Simulation summary

1. GaB3Sb3P (space group R3m): hybrid DFT (HSE06) (remark: doubtful: it includes the strain energy of another functional's geometry) ΔE_mix vs. P-43m GaB3P4 and P-43m GaB3Sb4 76.31 meV per atom